formula, space group, system, functional, remark, result
4H-carborundum, -, "As(Si)-C(i) pair, most stable geometry for each charge state", r2SCAN, not checked against measurements, transition level above valence band (0/-1) 1.74 eV; pressure coefficient of the transition level's height above the valence band (0/-1) 4 meV/GPa; pressure coefficient of the transition level's depth below the conduction band (0/-1) -1 meV/GPa
hafnium zirconate, Pc, "F(O)-H(i) pair, O site, 1 Hf + 2 Zr neighbours at a mean 2.11 Å, net moment 1 μB at charge +1 and 0 μB at charge 0, metastable form at charge +1", HSE06, one charge is never the lowest (negative U), transition level above valence band (+1/0) 1.92 eV; transition level below conduction band (+1/0) 3.70 eV